Simulation summary

DFT-PBEsol gives V3Te4 (space group C2/m, no. 12) a mean radius of the first coordination shell around the vanadium site of 2.673 Å.